First-principles data

formula & symmetry & system & functional & remark & result \\
\hline
L12 CoPt$_3$ & - & uniaxial strain ∥ [001]: -0.5% & GGA-PBEsol & - & orbital contribution to the magnetic moment of the most magnetic element 0.057 μ_B; strain energy per atom 0.244 meV per atom; σ (uniaxial, tension positive) -1.121 GPa \\
tetragonal Mn$_3$FeCo$_4$ & P4/mmm & - & rVV10 & - & orbital contribution to the magnetic moment of the most magnetic element 0.014 μ_B; Voigt-Reuss-Hill Poisson ratio ν$_{VRH}$ 0.270; aggregate compressional wave velocity V$_P$ 6.438 km s⁻¹; transverse elastic wave velocity in the polycrystal 3.612 km s⁻¹; Debye temperature Θ$_D$ from the average sound velocity 526.5 K \\
MnPd2In & Fm-3m & - & DFT-LDA & - & orbital contribution to the magnetic moment of the most magnetic element 0.023 μ_B \\
Mn3Si & Fm-3m & -0.5% biaxial strain in the (001) plane & GGA-PBEsol & doubtful & orbital contribution to the magnetic moment of the most magnetic element 0.011 μ_B; strain energy per atom 0.597 meV per atom; average in-plane stress (tensile positive) -1.487 GPa \\
MnV2B4 & Immm & - & r2SCAN+rVV10 & doubtful & orbital contribution to the magnetic moment of the most magnetic element -0.003 μ_B \\
orthorhombic VRhCoNi & Pmmm & - & GGA-PBEsol & - & orbital contribution to the magnetic moment of the most magnetic element 0.034 μ_B \\
tetragonal FeCo$_2$Ni & I$\bar{4}$m2 & +1.6% biaxial strain parallel to (001) & GGA-PBEsol & - & orbital contribution to the magnetic moment of the most magnetic element 0.050 μ_B; strain energy per atom 3.921 meV per atom; average in-plane stress (tensile positive) 3.818 GPa \\